Simulation summary

ωB97X-D3(BJ) run on MoOCl3 + SiH4 → MoH(SiH3O)Cl3 (addition, gas phase) finished: Mo Hirshfeld charge (product) = 0.69 e, Si Hirshfeld charge (product) = 0.45 e
RPBE ΔSCF on r²SCAN+rVV10 geometries run on bare (110) face of RuAl, surface Ru atom (bonded to 6 Al and 4 Ru, and to P of the adsorbate; 0.1 Å above the adsorbate-free surface's top heavy atom) beside intact adsorbed PH3, 1.00 nm⁻² coverage (remark: its lab check passed, but had no case like this; at best metastable, as a reacted form is lower) finished: ΔBE(Ru 3d5/2) vs. the substrate peak = 0.26 eV
r²SCAN ΔSCF on r²SCAN+rVV10 geometries run on Mo(110), with half a layer of O in threefold hollows (2×1), O atom (bonded to C, and to 2 Mo of the surface) of intact adsorbed butanal, coverage 0.89 per nm² (remark: its lab check passed, but had no case like this) finished: O 1s core-level binding energy relative to EF (calibrated against one experimental peak) = 531.11 eV
transition-state theory on rev-vdW-DF2//r²SCAN+rVV10 run on Ru(0001) (clean surface), reaction AlMe2(OiPr) → AlMe(OiPr)* + Me* (AlMe2(OiPr) = isopropoxodimethylaluminium) at a full inhibitor layer of acetic acid (bound by AcOH → C2H3O2* + ½ H2; 7.6 per nm²), less one molecule per cell,, 1.57 nm² surface unit cell, gas-phase pressure of 10 Pa (remark: not checked against measurements; from a constrained structure, not a true saddle; the product can fall back, so it assumes a further step that takes 1 s; with estimated vibrations) finished: lg(r_net / s⁻¹) per site, competing pathways excluded, T = 150 °C = -4.2, lg(r_net / s⁻¹) per site, competing pathways excluded, T = 250 °C = -3.9, lg(r_net / s⁻¹) per site, competing pathways excluded, T = 350 °C = -3.9
r²SCAN with half a core hole run on amorphous InGaZnO4 of low density (4.75 g/cm³), O atom (neighbours Ga at 1.84 Å (which has 4 O), In at 2.10 Å (4 O), In at 2.15 Å (6 O); 2.65 Å from the defect) at an O vacancy (charge 0; the missing O was bonded to 1 In, 1 Ga and 2 Zn; nearest metals Zn at 2.1 Å, Ga at 2.2 Å, In at 2.3 Å, Zn at 2.4 Å and Zn at 3.0 Å) (remark: such values missed their lab check; a learned potential made the glass) finished: O K-edge absorption onset shift relative to the same atom without the defect = 0.17 eV, centre-of-gravity shift of the O K-edge absorption spectrum with respect to the same atom in the defect-free cell = 0.18 eV
r²SCAN+rVV10 run on HfF4(100) with one added HfF4 unit, ligand transfer F* + TiCl4 → Cl* + TiFCl3, which hands Cl to the added Hf atom (originally bonded to 6 F), 1.52 nm² cell finished: net Bader charge on the reacting Hf atom at the saddle point = 2.82 e, net Bader charge on the reacting F atom at the saddle point = -0.73 e, net Bader charge on the reacting Ti atom at the saddle point = 2.16 e, net Bader charge on the reacting Cl atom at the saddle point = -0.62 e
r2SCAN meta-GGA run on a-InGaZnO (In:Ga:Zn = 2:2:1), O atom (bonded to 1 In, 1 Ga and 2 Zn; 3.81 Å from the defect) at interstitial H (charge -1; as H on metal; nearest metals Ga at 1.7 Å, Zn at 1.8 Å, Zn at 2.7 Å, Ga at 3.0 Å and Ga at 3.1 Å) (remark: not checked against measurements; a learned potential made the glass; usually not the lowest form at this charge; without the cell's charged background, about 0.2 eV higher per unit of positive charge; with the core hole its sign may differ) finished: initial-state O 1s core-level binding energy shift relative to the O average in the defect-free film = 0.13 eV, defect-induced initial-state shift in the O 1s binding energy of the same atom = -0.13 eV
DD-RSH-CAM run on B-Ta2O5 in C2/c, P on O's site, on the 8f site with 2 Ta neighbours at a mean 1.92 Å (remark: this method missed its lab check) finished: charge-state transition level (5+/3+) referenced to the VBM = 3.93 eV, charge-state transition level (5+/3+) under the CBM = 1.72 eV, charge-state transition level (3+/-) referenced to the VBM = 4.52 eV, charge-state transition level (3+/-) under the CBM = 1.13 eV
ωB97M-V//r²SCAN+rVV10 run on otherwise H-terminated Si(001)-(2×1), reaction SiHCl3(g) → SiCl3* + H* (dissociative adsorption) at the two atoms of one dimer (bare Ge and bare Ge), surface cell area 2.36 nm² (remark: r2SCAN+rVV10 missed its lab check on barriers) finished: activation energy from the adsorbed state = 0.68 eV, ETS relative to separated reactants = 0.24 eV, barrier for the reverse reaction = 2.40 eV, max(Ej − Ei) over all states i and later states j of the reaction path = 0.68 eV
rev-vdW-DF2 run on single WSe2 layer (BcB) between a lower MoSe2 layer (AbA) and an upper MoSe2 layer (CaC), stacking sequence read from the bottom up, capital letters denote anions, lattice-matched by strain (remark: not checked against measurements) finished: separation of the closest atomic planes of layers 1 and 2 (numbered bottom to top) = 3.174 Å, separation of the closest atomic planes of layers 2 and 3 (numbered bottom to top) = 3.168 Å
ωB97M-V/SMD//B3LYP-D4 run on third intermediate in the aqueous cleavage of the Ge-O bond of Ge(OH)F2-OGe(OH)3 (a cluster model of GeO2) by HF, 3 further explicit waters, etchant at 1 mol/L, associative path; at this point: adduct finished: Wiberg bond order between the central Ge and the leaving O = 0.39, central Ge atomic charge (IAO) = 1.83 e, IAO partial charge of the leaving oxygen atom = -0.78 e
LAK on r²SCAN geometries run on amorphous In-Ga-Zn oxide (In:Ga:Zn = 2:1:1), O atom (neighbours Ga at 1.85 Å (which has 3 O), Ga at 1.87 Å (4 O), In at 2.45 Å (5 O); 2.32 Å from the defect) at an O vacancy holding one H (charge 0; as H on metal; the missing O was bonded to 3 In and 1 Ga; nearest metals In at 1.8 Å, In at 2.4 Å, Ga at 2.5 Å, In at 3.5 Å and In at 3.6 Å) (remark: not checked against measurements; a learned potential made the glass; this form is never the stable one in HSE06) finished: contact hyperfine parameter for O-17 = -37.2 MHz, ¹⁷O hyperfine principal value (smallest in magnitude) = -22.7 MHz, intermediate-magnitude ¹⁷O A-tensor principal component = -23.4 MHz, principal ¹⁷O hyperfine coupling constant of largest magnitude = -65.6 MHz
optB88-vdW//rev-vdW-DF2 run on zirconium disilicide in Cmcm, (001) surface, axes: 3.7 × 14.8 × 3.7 Å (remark: not checked against measurements) finished: work function φ = 4.50 eV [observed: ZrSi2 (Cmcm): work function 4.1 eV]
RPBE//r²SCAN+rVV10 run on otherwise clean GaAs(001)-β2(2×4), reaction AsH2* + H* → AsH* + H2(g) (elimination from an adsorbed fragment; the group's H leaves with the other site's H) at a threefold atom at the trench's edge and the dimer atom that it bears (Ga-AsH2 and As-H), 2.55 nm² cell (remark: not checked against measurements) finished: activation energy barrier (Ea) = 1.62 eV
PBEsol on HSE06 geometries run on 4H-SiC in P63mc, interstitial Si, 4H polytype, charge -1, spin 1/2, about C1 symmetry, nucleus: Si with 4 C at 1.82 to 1.91 Å and 1 Si at 2.48 Å, 2.48 Å from the atom with the most spin (remark: this charge is never the stable one) finished: Voronoi atomic spin population ρ = 0.035 electrons
optB88-vdW//rev-vdW-DF2 run on the reaction Al(N(CH3)2)(iPr-amd)* → Al(iPr-amd)* + N(CH3)2* on Al/Ni-terminated NiAl(110), iPr-amd: N,N'-diisopropylacetamidinate (remark: the same calculation in rev-vdW-DF2 missed its lab check; the saddle has no imaginary mode on a rigid slab; the saddle is mainly another motion than the bond's breaking) finished: activation barrier relative to the adsorbed reactant = 1.05 eV